Computed values

AM05 run on Al1 Nb1 Ru4 Ti2 (space group R-3m), Zn_Al center, 1 in every 4 substituted finished: DOS within ~0.4 eV of E_F = 0.257 states/eV per atom
PBE+D3(BJ) run on NbWS4 (space group P-6m2), Br substituting for S (next to 3 W), 1 in 16 finished: DOS within ~0.4 eV of E_F = 0.358 states/eV per atom
DFT-r2SCAN run on AlB2-type tantalum diboride (space group P6/mmm) finished: DOS within ~0.4 eV of E_F = 0.299 states/eV per atom
DFT-PBE run on NbC (space group F-43m), neutral C vacancy, 32-atom cell finished: DOS within ~0.4 eV of E_F = 0.543 states/eV per atom
DFT-PBE run on C2 Ge1 Re4 Si1 Y2 (space group Amm2) finished: DOS within ~0.4 eV of E_F = 0.534 states/eV per atom
DFT-PBEsol run on rock-salt aluminum phosphide finished: DOS within ~0.4 eV of E_F = 0.315 states/eV per atom
DFT-PBE run on Ti3Cr3Al2C4 (space group P3m1) finished: DOS within ~0.4 eV of E_F = 0.618 states/eV per atom, spin polarization near the Fermi level = 29.42 %, largest local spin magnetic moment μ_spin = 1.460 μB
r²SCAN+rVV10 run on Ir1 Pt1 Si2(100) surface (space group Pmn2_1), 3.5 Å thick film finished: DOS within ~0.4 eV of E_F = 0.556 states/eV per atom
MS2 run on TiNb2TaC4 (space group P2/m) finished: DOS within ~0.4 eV of E_F = 0.323 states/eV per atom
DFT (LDA) run on Li1 Sb1 (space group P4/mmm), Au_Li center, 1 in every 16 substituted (remark: doubtful) finished: DOS within ~0.4 eV of E_F = 0.358 states/eV per atom
DFT-PBE run on body-centered cubic vanadium finished: DOS within ~0.4 eV of E_F = 1.633 states/eV per atom
PW91 run on Ge3 Pt4 Si3 (space group P-6m2), neutral V_Ge center (6-fold site), 30-atom host supercell finished: DOS within ~0.4 eV of E_F = 0.348 states/eV per atom
DFT-r2SCAN run on Hf1 N6 Zr5 (space group P-1), Ti_Zr center (site 2 of 3), 1 in every 10 substituted finished: DOS within ~0.4 eV of E_F = 0.333 states/eV per atom
DFT-PBEsol run on LiSr4Mg (space group I422), Cu substituting for Li, 1 in 4 finished: DOS within ~0.4 eV of E_F = 1.091 states/eV per atom
GFN1-xTB (tight binding) run on C1 Ge2 Si1 (space group P3m1) finished: DOS within ~0.4 eV of E_F = 0.121 states/eV per atom
optB88-vdW run on O5 Ti1 W1 (space group Pmn2_1), F_O center (next to 1 Ti and 1 W), 5% F-doped finished: DOS within ~0.4 eV of E_F = 0.137 states/eV per atom